## AuLaBaTe<sub>3</sub> (Cmcm), p-type transport
HSE06 with spin–orbit coupling results
Seebeck coefficient (1e+18 cm⁻³ doping, 900 K): 575 μV/K
Seebeck coefficient (1e+19 cm⁻³ doping, 900 K): 382 μV/K
Seebeck coefficient (1e+20 cm⁻³ doping, 900 K): 204 μV/K
Seebeck coefficient (1e+21 cm⁻³ doping, 900 K): 65 μV/K

## FeMg<sub>2</sub>Na<sub>2</sub>H<sub>8</sub> (Pbam), conduction electrons
HSE06 with spin–orbit coupling results
Seebeck coefficient (1e+18 cm⁻³ doping, 900 K): -723 μV/K
Seebeck coefficient (1e+19 cm⁻³ doping, 900 K): -525 μV/K
Seebeck coefficient (1e+20 cm⁻³ doping, 900 K): -330 μV/K
Seebeck coefficient (1e+21 cm⁻³ doping, 900 K): -152 μV/K

## 4H-ZnSe (P6<sub>3</sub>mc), p-type transport
HSE06 with spin–orbit coupling results
Seebeck coefficient (1e+18 cm⁻³ doping, 900 K): 643 μV/K
Seebeck coefficient (1e+19 cm⁻³ doping, 900 K): 446 μV/K
Seebeck coefficient (1e+20 cm⁻³ doping, 900 K): 252 μV/K
Seebeck coefficient (1e+21 cm⁻³ doping, 900 K): 100 μV/K

## InCuSrS<sub>3</sub> (P2<sub>1</sub>/m), p-type transport
r2SCAN with spin–orbit coupling results
remark: The undoped crystal's own electrons and holes change the coefficient by 10 μV/K or more up to 10¹⁸ per cm³ at 900 K, and the second set's often at heavier doping and lower temperature too. Those values hang on the gap, and on giving electrons and holes the same relaxation time. r2SCAN usually makes a gap too narrow. HSE06 gives these bands a gap of 1.67 eV
Seebeck coefficient (1e+18 cm⁻³ doping, 900 K): 370 μV/K
Seebeck coefficient (1e+19 cm⁻³ doping, 900 K): 493 μV/K
Seebeck coefficient (1e+20 cm⁻³ doping, 900 K): 299 μV/K
Seebeck coefficient (1e+21 cm⁻³ doping, 900 K): 87 μV/K

## AgYCaSe<sub>3</sub> (P2<sub>1</sub>/m), conduction electrons
HSE06 with spin–orbit coupling results
Seebeck coefficient (1e+18 cm⁻³ doping, 900 K): -556 μV/K
Seebeck coefficient (1e+19 cm⁻³ doping, 900 K): -359 μV/K
Seebeck coefficient (1e+20 cm⁻³ doping, 900 K): -172 μV/K

## BiMgSrF (P4/nmm), conduction electrons
r2SCAN with spin–orbit coupling results
remark: The undoped crystal's own electrons and holes change the coefficient by 10 μV/K or more up to 10¹⁸ per cm³ at 900 K, and the second set's often at heavier doping and lower temperature too. Those values hang on the gap, and on giving electrons and holes the same relaxation time. r2SCAN usually makes a gap too narrow. HSE06 gives these bands a gap of 0.78 eV
Seebeck coefficient (1e+18 cm⁻³ doping, 900 K): -386 μV/K
Seebeck coefficient (1e+19 cm⁻³ doping, 900 K): -384 μV/K
Seebeck coefficient (1e+20 cm⁻³ doping, 900 K): -219 μV/K
Seebeck coefficient (1e+21 cm⁻³ doping, 900 K): -94 μV/K

## Na4P4O12·4H2O (P-1), holes
r2SCAN with spin–orbit coupling results
remark: The holes are so heavy that they may hop rather than move in bands, which the calculation assumes
Seebeck coefficient (1e+18 cm⁻³ doping, 900 K): 820 μV/K
Seebeck coefficient (1e+19 cm⁻³ doping, 900 K): 621 μV/K
Seebeck coefficient (1e+20 cm⁻³ doping, 900 K): 423 μV/K
Seebeck coefficient (1e+21 cm⁻³ doping, 900 K): 224 μV/K

## MoO<sub>3</sub> (Cmcm), p-type transport
HSE06 with spin–orbit coupling results
Seebeck coefficient (1e+18 cm⁻³ doping, 900 K): 382 μV/K
Seebeck coefficient (1e+19 cm⁻³ doping, 900 K): 563 μV/K
Seebeck coefficient (1e+20 cm⁻³ doping, 900 K): 370 μV/K
Seebeck coefficient (1e+21 cm⁻³ doping, 900 K): 173 μV/K

## In<sub>4</sub>Te<sub>3</sub> (Pnnm), p-type transport
r2SCAN with spin–orbit coupling results
remark: The undoped crystal's own electrons and holes change the coefficient by 10 μV/K or more up to 10¹⁸ per cm³ at 600 K and up to 10¹⁹ at 900 K, and the second set's often at heavier doping and lower temperature too. Those values, of which some even have their sign reversed, hang on the gap, and on giving electrons and holes the same relaxation time. r2SCAN usually makes a gap too narrow. HSE06 gives these bands a gap of 0.44 eV
Seebeck coefficient (1e+18 cm⁻³ doping, 900 K): -68 μV/K
Seebeck coefficient (1e+19 cm⁻³ doping, 900 K): 147 μV/K
Seebeck coefficient (1e+20 cm⁻³ doping, 900 K): 164 μV/K
Seebeck coefficient (1e+21 cm⁻³ doping, 900 K): 74 μV/K

## TiSc<sub>2</sub>CaO<sub>6</sub> (R3), conduction electrons
r2SCAN with spin–orbit coupling results
remark: The electrons are so heavy that they may hop rather than move in bands, which the calculation assumes
Seebeck coefficient (1e+18 cm⁻³ doping, 900 K): -909 μV/K
Seebeck coefficient (1e+19 cm⁻³ doping, 900 K): -710 μV/K
Seebeck coefficient (1e+20 cm⁻³ doping, 900 K): -512 μV/K
Seebeck coefficient (1e+21 cm⁻³ doping, 900 K): -312 μV/K

## IrSc<sub>3</sub>C<sub>4</sub> (C2/m), p-type transport
r2SCAN with spin–orbit coupling results
remark: The undoped crystal's own electrons and holes change the coefficient by 10 μV/K or more up to 10²¹ per cm³ at 300 K, up to 10²¹ at 600 K and up to 10²¹ at 900 K, and the second set's often at heavier doping and lower temperature too. Those values hang on the overlap, and on giving electrons and holes the same relaxation time. r2SCAN can close a real gap
Seebeck coefficient (1e+18 cm⁻³ doping, 900 K): 18 μV/K
Seebeck coefficient (1e+19 cm⁻³ doping, 900 K): 19 μV/K
Seebeck coefficient (1e+20 cm⁻³ doping, 900 K): 21 μV/K
Seebeck coefficient (1e+21 cm⁻³ doping, 900 K): 37 μV/K

## brannerite-type V<sub>2</sub>ZnO<sub>6</sub>, conduction electrons
r2SCAN with spin–orbit coupling results
Seebeck coefficient (1e+18 cm⁻³ doping, 900 K): -892 μV/K
Seebeck coefficient (1e+19 cm⁻³ doping, 900 K): -694 μV/K
Seebeck coefficient (1e+20 cm⁻³ doping, 900 K): -496 μV/K
Seebeck coefficient (1e+21 cm⁻³ doping, 900 K): -297 μV/K

## CuYBaS<sub>3</sub> (Cmcm), conduction electrons
HSE06 with spin–orbit coupling results
Seebeck coefficient (1e+18 cm⁻³ doping, 900 K): -569 μV/K
Seebeck coefficient (1e+19 cm⁻³ doping, 900 K): -372 μV/K
Seebeck coefficient (1e+20 cm⁻³ doping, 900 K): -185 μV/K

## Nb<sub>2</sub>Li<sub>6</sub>O<sub>7</sub> (P-1), conduction electrons
r2SCAN with spin–orbit coupling results
remark: The undoped crystal's own electrons and holes change the coefficient by 10 μV/K or more up to 10¹⁹ per cm³ at 600 K and up to 10²⁰ at 900 K, and the second set's often at heavier doping and lower temperature too. Those values, of which some even have their sign reversed, hang on the gap, and on giving electrons and holes the same relaxation time. r2SCAN usually makes a gap too narrow. HSE06 gives these bands a gap of 1.28 eV
Seebeck coefficient (1e+18 cm⁻³ doping, 900 K): 53 μV/K
Seebeck coefficient (1e+19 cm⁻³ doping, 900 K): -4 μV/K
Seebeck coefficient (1e+20 cm⁻³ doping, 900 K): -219 μV/K
Seebeck coefficient (1e+21 cm⁻³ doping, 900 K): -121 μV/K

## Cd<sub>3</sub>HgS<sub>4</sub> (Pmn2<sub>1</sub>), conduction electrons
r2SCAN with spin–orbit coupling results
Seebeck coefficient (1e+18 cm⁻³ doping, 900 K): -388 μV/K
Seebeck coefficient (1e+19 cm⁻³ doping, 900 K): -202 μV/K
Seebeck coefficient (1e+20 cm⁻³ doping, 900 K): -73 μV/K

## NiMgO<sub>3</sub> (R-3), conduction electrons
r2SCAN+U with spin–orbit coupling results
remark: The electrons are so heavy that they may hop rather than move in bands, which the calculation assumes
Seebeck coefficient (1e+18 cm⁻³ doping, 900 K): -903 μV/K
Seebeck coefficient (1e+19 cm⁻³ doping, 900 K): -708 μV/K
Seebeck coefficient (1e+20 cm⁻³ doping, 900 K): -510 μV/K
Seebeck coefficient (1e+21 cm⁻³ doping, 900 K): -311 μV/K

## Sr2ScAlS5 (Cmc21), holes
r2SCAN with spin–orbit coupling results
Seebeck coefficient (1e+18 cm⁻³ doping, 900 K): 758 μV/K
Seebeck coefficient (1e+19 cm⁻³ doping, 900 K): 560 μV/K
Seebeck coefficient (1e+20 cm⁻³ doping, 900 K): 364 μV/K
Seebeck coefficient (1e+21 cm⁻³ doping, 900 K): 185 μV/K

## AlZn<sub>2</sub>AgSe<sub>4</sub> (I-42m), p-type transport
HSE06 with spin–orbit coupling results
Seebeck coefficient (1e+18 cm⁻³ doping, 900 K): 723 μV/K
Seebeck coefficient (1e+19 cm⁻³ doping, 900 K): 525 μV/K
Seebeck coefficient (1e+20 cm⁻³ doping, 900 K): 331 μV/K
Seebeck coefficient (1e+21 cm⁻³ doping, 900 K): 163 μV/K

## GaSnF4 (C2/m), holes
r2SCAN with spin–orbit coupling results
Seebeck coefficient (1e+18 cm⁻³ doping, 900 K): 814 μV/K
Seebeck coefficient (1e+19 cm⁻³ doping, 900 K): 616 μV/K
Seebeck coefficient (1e+20 cm⁻³ doping, 900 K): 417 μV/K
Seebeck coefficient (1e+21 cm⁻³ doping, 900 K): 218 μV/K

## ZrHfO<sub>4</sub> (P-4m2), p-type transport
HSE06 with spin–orbit coupling results
Seebeck coefficient (1e+18 cm⁻³ doping, 900 K): 906 μV/K
Seebeck coefficient (1e+19 cm⁻³ doping, 900 K): 708 μV/K
Seebeck coefficient (1e+20 cm⁻³ doping, 900 K): 509 μV/K
Seebeck coefficient (1e+21 cm⁻³ doping, 900 K): 312 μV/K

## Cd<sub>3</sub>HgO<sub>4</sub> (Pmn2<sub>1</sub>), conduction electrons
HSE06 with spin–orbit coupling results
Seebeck coefficient (1e+18 cm⁻³ doping, 900 K): -280 μV/K
Seebeck coefficient (1e+19 cm⁻³ doping, 900 K): -195 μV/K
Seebeck coefficient (1e+20 cm⁻³ doping, 900 K): -75 μV/K

## InScCu<sub>2</sub>O<sub>4</sub> (P-3m1), conduction electrons
r2SCAN with spin–orbit coupling results
remark: The undoped crystal's own electrons and holes change the coefficient by 10 μV/K or more up to 10¹⁸ per cm³ at 900 K, and the second set's often at heavier doping and lower temperature too. Those values hang on the gap, and on giving electrons and holes the same relaxation time. r2SCAN usually makes a gap too narrow. HSE06 gives these bands a gap of 2.10 eV
Seebeck coefficient (1e+18 cm⁻³ doping, 900 K): -473 μV/K
Seebeck coefficient (1e+19 cm⁻³ doping, 900 K): -363 μV/K
Seebeck coefficient (1e+20 cm⁻³ doping, 900 K): -176 μV/K

## GaCaGe (P6<sub>3</sub>/mmc), p-type transport
HSE06 with spin–orbit coupling results
Seebeck coefficient (1e+18 cm⁻³ doping, 900 K): -43 μV/K
Seebeck coefficient (1e+19 cm⁻³ doping, 900 K): -43 μV/K
Seebeck coefficient (1e+20 cm⁻³ doping, 900 K): -42 μV/K
Seebeck coefficient (1e+21 cm⁻³ doping, 900 K): -24 μV/K

## CaPdP2O7 (Imma), holes
HSE06 with spin–orbit coupling results
Seebeck coefficient (1e+18 cm⁻³ doping, 900 K): 716 μV/K
Seebeck coefficient (1e+19 cm⁻³ doping, 900 K): 518 μV/K
Seebeck coefficient (1e+20 cm⁻³ doping, 900 K): 318 μV/K
Seebeck coefficient (1e+21 cm⁻³ doping, 900 K): 106 μV/K

## SnC<sub>2</sub>O<sub>4</sub> (C2/c), conduction electrons
r2SCAN with spin–orbit coupling results
remark: The electrons are so heavy that they may hop rather than move in bands, which the calculation assumes
Seebeck coefficient (1e+18 cm⁻³ doping, 900 K): -829 μV/K
Seebeck coefficient (1e+19 cm⁻³ doping, 900 K): -630 μV/K
Seebeck coefficient (1e+20 cm⁻³ doping, 900 K): -432 μV/K
Seebeck coefficient (1e+21 cm⁻³ doping, 900 K): -232 μV/K

## AlNi<sub>2</sub>Zr<sub>2</sub>Sb (I-42d), p-type transport
HSE06 with spin–orbit coupling results
Seebeck coefficient (1e+18 cm⁻³ doping, 900 K): -265 μV/K
Seebeck coefficient (1e+19 cm⁻³ doping, 900 K): 114 μV/K
Seebeck coefficient (1e+20 cm⁻³ doping, 900 K): 405 μV/K
Seebeck coefficient (1e+21 cm⁻³ doping, 900 K): 220 μV/K

## InZn<sub>2</sub>SbO<sub>6</sub> (R3), conduction electrons
HSE06 with spin–orbit coupling results
Seebeck coefficient (1e+18 cm⁻³ doping, 900 K): -456 μV/K
Seebeck coefficient (1e+19 cm⁻³ doping, 900 K): -262 μV/K
Seebeck coefficient (1e+20 cm⁻³ doping, 900 K): -100 μV/K

## Zn<sub>8</sub>TeSe<sub>7</sub> (F-43m), p-type transport
r2SCAN with spin–orbit coupling results
Seebeck coefficient (1e+18 cm⁻³ doping, 900 K): 649 μV/K
Seebeck coefficient (1e+19 cm⁻³ doping, 900 K): 451 μV/K
Seebeck coefficient (1e+20 cm⁻³ doping, 900 K): 259 μV/K
Seebeck coefficient (1e+21 cm⁻³ doping, 900 K): 102 μV/K

## CaSr<sub>3</sub>Se<sub>4</sub> (Cmmm), p-type transport
r2SCAN with spin–orbit coupling results
Seebeck coefficient (1e+18 cm⁻³ doping, 900 K): 657 μV/K
Seebeck coefficient (1e+19 cm⁻³ doping, 900 K): 459 μV/K
Seebeck coefficient (1e+20 cm⁻³ doping, 900 K): 267 μV/K
Seebeck coefficient (1e+21 cm⁻³ doping, 900 K): 113 μV/K

## Pd(SO4)2 (C2/m), electrons
r2SCAN with spin–orbit coupling results
remark: The undoped crystal's own electrons and holes change the coefficient by 10 μV/K or more up to 10¹⁸ per cm³ at 900 K, and the second set's often at heavier doping and lower temperature too. Those values hang on the gap, and on giving electrons and holes the same relaxation time. r2SCAN usually makes a gap too narrow. HSE06 gives these bands a gap of 2.83 eV
Seebeck coefficient (1e+18 cm⁻³ doping, 900 K): -780 μV/K
Seebeck coefficient (1e+19 cm⁻³ doping, 900 K): -596 μV/K
Seebeck coefficient (1e+20 cm⁻³ doping, 900 K): -398 μV/K
Seebeck coefficient (1e+21 cm⁻³ doping, 900 K): -203 μV/K

## Mg<sub>2</sub>SrBa<sub>3</sub>Si<sub>4</sub>O<sub>14</sub> (Cm), conduction electrons
r2SCAN with spin–orbit coupling results
Seebeck coefficient (1e+18 cm⁻³ doping, 900 K): -541 μV/K
Seebeck coefficient (1e+19 cm⁻³ doping, 900 K): -345 μV/K
Seebeck coefficient (1e+20 cm⁻³ doping, 900 K): -162 μV/K

## Sr<sub>3</sub>As<sub>2</sub>O<sub>8</sub> (R-3m), conduction electrons
HSE06 with spin–orbit coupling results
Seebeck coefficient (1e+18 cm⁻³ doping, 900 K): -521 μV/K
Seebeck coefficient (1e+19 cm⁻³ doping, 900 K): -325 μV/K
Seebeck coefficient (1e+20 cm⁻³ doping, 900 K): -146 μV/K